Simulation summary

Within r²SCAN+rVV10, AlCuPt2 in P4/mmm (uniaxial strain ε = +2.4% along [001]) is found to have a near-Fermi-level density of states (DOS, window half-width ≈ 0.2 eV) of 0.208 states/eV per atom.
Within PBEsol, PtNiAl2 in P21 (-1.6% biaxial strain in the (010) plane) is found to have a lattice parameter along the a axis of 4.651 Å, a b of 4.826 Å, a lattice constant c of 4.656 Å, a crystallographic density Dx of 9.781 g/cm³, an average distance from each atom to its closest neighbor of 2.438 Å and a min. Pt–1NN distance of 2.465 Å.
Na3BN2 in P21/c (-1.6% biaxial strain in the (100) plane) was studied in r2SCAN, where its maximum distance from N to its first-shell neighbors equals 1.346 Å.
Within MACE-MPA-0 (machine-learned potential), ordered InGa0.5Al0.5O3 in Cm is found to have a G_Hill of 40.36 GPa and a Hill-averaged Young's modulus of 110.8 GPa.
t-HfO2 ((001) plane strained biaxially by -2.4%) was studied in PBEsol, where its mean in-plane stress (negative in compression) equals -15.78 GPa.
V4La2Sr2O11 in P1 was studied in PBE+U, where its heat of formation equals -3.0 eV per atom.
Within PBE, rutile GeO2 in P42/mnm (started as rutile) is found to have a lowest ω_opt(Γ) (< 0 if imaginary) of 151.1 1/cm.
Within PBEsol, ordered In0.125Ga0.375Al0.5N in Cm is found to have a volume of 11 Å3/atom.
Within PBE, ordered Sn0.5Si0.5O2 in Cc is found to have a G_Hill of 11.67 GPa, a Hill-averaged Young's modulus of 29.46 GPa, a νH of 0.263, a longitudinal sound velocity vl (polycrystalline) of 3.655 km s⁻¹ and a S-wave velocity of the polycrystalline material of 2.073 km s⁻¹.
An atomically thin sheet of VO2 was studied in PBE+U, where its computed Eg equals 0.0 eV.
ordered Ge0.5Si0.5O2 in P1 (P1 configuration, 25% heteroatomic pairs) was studied in PBE, where its volume equals 16 Å3/atom.
HgMg5S3Te3 in P3m1 was studied in PBE, where its heat of formation equals -0.9 eV per atom.